Calculated properties

With HSEsol, we obtain for Ge3Ir7NiSn in #8 (remark: doubtful: it includes the strain energy of another functional's geometry) an energy of mixing from Ir7NiGe4 and Ir7NiSn4 in the C2/m structure of 18.83 meV/atom.